formula; system; method; remark; reactant adsorption energy (negative if bound) [eV]; reaction energy relative to the separated reactants [eV]
H-covered Si(111) surface, apart from the reacting sites; reaction Si3H8(g) → SiH(SiH3)2* + H* (dissociative adsorption) at two neighbouring top atoms (bare Si and bare Si), slab model with a 1.15 nm² lateral cell; HSE06-D3(BJ)//r²SCAN+rVV10; not checked against measurements; -0.63; -2.97